Calculated properties

The band of the Si-O stretch of O bonded to In and Si (one mode per cell) at the reacting site before the step In-O-H* + HfCl4 → In-O-HfCl3* + HCl (earlier: InMe3 binds at O-H and loses Me as CH4, then H2O replaces the grafted group's Me with OH, releasing CH4 (twice)) on α-cristobalite SiO2(101) with 4.9 single silanols per nm² (1.6 nm² cell) was studied in PBEsol (remark: not checked against measurements), where its IR intensity per cell with the field normal to the surface equals 140 km/mol.
The band of the As-Si stretch of Si bonded to As and three C (one mode per cell) at the reacting site after the step SiMe3(NMe2) → SiMe3* + NMe2* on bare GaAs(110) (1.4 nm² cell) was studied in PBEsol (remark: not checked against measurements; the product may have lower forms), where its IR intensity per cell with the field normal to the surface equals 5.6 km/mol.
Within r2SCAN+rVV10, the band of the antisymmetric Si-C stretch of C bonded to B and three Si (one mode per cell) at the reacting site after the step BH3(g) → BH2* + H* (at the two atoms of one dimer (bare Si and bare C)) on bare silicon (001) surface with a 2×1 reconstruction (2.4 nm² supercell) (remark: not checked against measurements; the product may have lower forms; less sure, as it couples to atoms that were held) is found to have an IR intensity per cell with the field normal to the surface of 0.0 km/mol.
The band of the Hf-N stretch of NH2 bonded to Hf (mixed with the motion of the slab's own bonds; one mode per cell) at the reacting site after the step N-H* + N-Hf(NH2)3* → (N)2Hf(NH2)2* + NH3 (earlier: HfCl4 binds at N-H and loses Cl as HCl, then NH3 replaces the grafted group's Cl with NH2, releasing HCl (three times)) on (0001)-oriented β-Si<sub>3</sub>N<sub>4</sub> with 6.0 NH<sub>2</sub> and 6.0 NH surface species per nm² (1.5 nm² supercell) was studied in PBEsol (remark: not checked against measurements; the product may have lower forms; less sure, as it couples to atoms that were held), where its IR intensity per cell with the field normal to the surface equals 13 km/mol.
Within PBEsol, the band of the bend of H bonded to Ge and Si (the lower in wavenumber of 2 such; one mode per cell) at the reacting site after the step SiH3* → SiH* + H2(g) (at two bonded surface atoms (Ge-SiH3 and Ge-H)) on otherwise H-saturated Ge(110) surface (1.4 nm² supercell) (remark: not checked against measurements; the product may have lower forms) is found to have an IR intensity per cell with the field normal to the surface of 0.1 km/mol.
The band of the rock of SH2 bonded to Zn (mixed with the wag of SH2 bonded to Zn; the higher in wavenumber of 2 such; one mode per cell) at the reacting site after the step S-H* + MoO2Cl2 → S-MoO2Cl* + HCl on ZnS(110) (B3 structure) with a partially dissociated H<sub>2</sub>S layer (1:1 with surface Zn, one-third present as SH + H) (1.2 nm² supercell) was studied in rev-vdW-DF2 (remark: not checked against measurements; the product may have lower forms), where its IR intensity per cell with the field normal to the surface equals 0.2 km/mol.
The band of the antisymmetric Hf-O stretch of OH bonded to three Hf (mixed with the antisymmetric Hf-O stretch of OH bonded to two Hf; one mode per cell) at the reacting site after the step O-H* + HfCl4 → O-HfCl3* + HCl on hydroxylated monoclinic HfO2(001), with 7.6 bridging OH per nm² (1.1 nm² cell) was studied in rev-vdW-DF2 (remark: not checked against measurements; the product may have lower forms; less sure, as it couples to atoms that were held), where its IR intensity per cell with the field normal to the surface equals 9.1 km/mol.
The band of the Mo-O stretch of O bonded to C and three Mo (mixed with the skeletal bend at Mo bonded to 10 Mo and O; the lower in wavenumber of 2 such; one mode per cell) at the reacting site before the step OMe* → H2C=O* + H* (earlier: OMe is adsorbed alone) on bare (110)-oriented Mo (1.1 nm² supercell) was studied in r2SCAN+rVV10 (remark: not checked against measurements), where its IR intensity per cell with the field normal to the surface equals 0.1 km/mol.
Within PBEsol, the band of the O-H stretch of OH bonded to Ga and In (mixed with the O-H stretch of OH bonded to two Zn; one mode per cell) at the reacting site after the step O-H* + O-SiH3* → (O)2SiH2* + H2 (earlier: SiH3(NiPr2) binds at O-H and loses NiPr2 as HNiPr2) on a-InGaZnO<sub>4</sub> surface at a coverage of 6.9 OH/nm² (1.2 nm² supercell) (remark: not checked against measurements; one small patch, and a learned potential made the glass; the product may have lower forms) is found to have an IR intensity per cell with the field normal to the surface of 13 km/mol.
Within rev-vdW-DF2, the band of the up-and-down vibration of H bonded to three Ru (one mode per cell) at the reacting site after the step RuCp2 → C10H9Ru* + H* (RuCp2 dissociates at a C-H bond of a ring) on bare (0001)-oriented Ru (1.0 nm² supercell) (remark: not checked against measurements; the product may have lower forms) is found to have an IR intensity per cell with the field normal to the surface of 0.0 km/mol.
The band of the Al-N stretch of NH2 bonded to Al (mixed with the motion of the slab's own bonds; rock of NH2 bonded to Al; 4 modes per cell) at the reacting site before the step N-H* + Hf(NMe2)4 → N-Hf(NMe2)3* + HNMe2 on AlN(10-10) with 1 ML NH<sub>2</sub> atop surface Al and 1 ML H atop surface N (one per site) (0.9 nm² supercell) was studied in r2SCAN+rVV10 (remark: not checked against measurements), where its IR intensity per cell with the field normal to the surface equals 46 km/mol.
Within r2SCAN+rVV10, the band of the bend of IrH bonded to 9 Ir (the lower in wavenumber of 2 such; one mode per cell) at the reacting site before the step Me* + H* → CH4 (earlier: CH4 dissociates at a bond to H) on bare (111)-oriented Ir (1.0 nm² supercell) (remark: not checked against measurements) is found to have an IR intensity per cell with the field normal to the surface of 0.0 km/mol.